First-principles data

Crystal  Symmetry  System  Theory  Average displacement of first-nearest-neighbor atoms away from the defect site [Å]  Maximum host-atom displacement [Å]
Zr8Ge2C3N3  P-3m1  neutral point defect Ge_{N} (site 2 of 2), 48-atom cell  DFT-r2SCAN  0.217  0.269
Pd3Au  I4/mmm  neutral point defect Au_{Pd} (site 2 of 2), 32-atom cell  DFT-r2SCAN  0.016  0.020
MgCdZnSe3  P3m1  neutral Se vacancy (next to 3 Cd and 1 Zn), 48-atom cell  DFT-r2SCAN  -0.321  0.557
Hf3RhCo2  P4/mmm  neutral point defect v_{Co}, 24-atom cell  DFT-r2SCAN  -0.037  0.061